First-principles data

formula  symmetry  system  functional  E_surf [J m-2]
LiBeP  F4̄3m, No. 216  (331) facet  r2SCAN+rVV10  0.76
Ag2Hg  Immm  (031) surface  r²SCAN  0.72